Calculated properties

- AlClIBr (P1): r2SCAN0 (remark: doubtful: it includes the strain energy of another functional's geometry) energy relative to the composition-weighted average of AlClBr$_{2}$ and AlClI$_{2}$ in their P1 forms 8.602 meV per atom
- Mg$_{4}$SSe$_{3}$ (Pm-3m), -0.8% axial strain in the [110] direction: r²SCAN softest optical mode frequency at q = 0 (negative if unstable) 77.60 cm⁻¹
- In$_{3}$PS$_{3}$ (Cm): TASK theoretical electronic band gap 1.78 eV
- TaNi2Al (Fm-3m), +0.5% biaxial strain in the (001) plane: r²SCAN calculated density 10.31 g/cc, mean NN distance 2.572 Å, shortest Al–neighbor distance in the first coordination shell 2.572 Å, largest Al–ligand distance in the first coordination shell 2.572 Å, ε$_{zz}$ (z normal to the (001) plane) -0.734 %